Within transition-state theory on rev-vdW-DF2//r²SCAN+rVV10, the reaction O-[C2H6ClSi]* + Hf(NMe2)4 → O-Hf(NMe2)3* + [C2H6ClSi]NMe2 (Hf(NMe2)4 = tetrakis(dimethylamido)hafnium) at a full inhibitor layer of dichlorodimethylsilane (bound by SiMe2Cl2 + H* → SiC2H6Cl* + HCl; 2.8 per nm²) on amorphous SiO2 with 4.1×10¹⁴ OH/cm² (supercell area 1.45 nm², p_gas = 10 Pa) (remark: not checked against measurements; an unconfirmed saddle; one patch of a glass that a learned potential made; the slab has a lower form; with estimated vibrations) is found to have a log10 of the net rate per site in s⁻¹ at 150 °C, ignoring competing reactions of -32.4, a log10 of the net rate per site in s⁻¹ at 250 °C, ignoring competing reactions of -27.2 and a log10 of the net rate per site in s⁻¹ at 350 °C, ignoring competing reactions of -23.7.
The reaction HfI4 → HfI3* + I* on bare W(110) surface (supercell area 1.13 nm², p_gas = 10 Pa) was studied in transition-state theory on rev-vdW-DF2//r²SCAN+rVV10 (remark: this method missed its lab check on sticking probabilities; other bonds change too; the product can fall back, so it assumes a further step that takes 1 s), where its log10 of the net rate per site in s⁻¹ at 150 °C, ignoring competing reactions equals 0.2, its log10 of the net rate per site in s⁻¹ at 250 °C, ignoring competing reactions equals 0.1, its log10 of the net rate per site in s⁻¹ at 350 °C, ignoring competing reactions equals 0.1 and its log10 of the net rate per site in s⁻¹ at 450 °C, ignoring competing reactions equals 0.1.
Within transition-state theory on rev-vdW-DF2//r²SCAN+rVV10, the reaction O-H* + Ru(EtCp)2 → O-Ru(EtCp)* + EtCpH (Ru(EtCp)2 = bis(ethylcyclopentadienyl)ruthenium) at a full inhibitor layer of (dimethylamino)trimethylsilane (bound by SiMe3(NMe2) + H* → SiC3H9* + C2H7N; 2.5 per nm²), less one molecule per cell, on amorphous HfO2 with 6.7×10¹⁴ OH/cm² (supercell area 1.19 nm², p_gas = 10 Pa) (remark: not checked against measurements; from a constrained structure, not a true saddle; one patch of a glass that a learned potential made; with estimated vibrations) is found to have a log10 of the net rate per site in s⁻¹ at 150 °C, ignoring competing reactions of -20.0, a log10 of the net rate per site in s⁻¹ at 250 °C, ignoring competing reactions of -16.6 and a log10 of the net rate per site in s⁻¹ at 350 °C, ignoring competing reactions of -14.2.
The reaction HfCl4 → HfCl3* + Cl* at a full inhibitor layer of ethanol (bound by EtOH → C2H5O* + ½ H2; 5.7 per nm²) on bare Ru(0001) surface (supercell area 1.57 nm², p_gas = 10 Pa) was studied in transition-state theory on r²SCAN+rVV10 (remark: not checked against measurements; a higher saddle may lie on the way; from a constrained structure, not a true saddle; the inhibitors move aside, over an unknown barrier; the top may be a constrained point on the way into the layer; with estimated vibrations), where its log10 of the net rate per site in s⁻¹ at 150 °C, ignoring competing reactions equals -3.7, its log10 of the net rate per site in s⁻¹ at 250 °C, ignoring competing reactions equals -3.2 and its log10 of the net rate per site in s⁻¹ at 350 °C, ignoring competing reactions equals -2.7.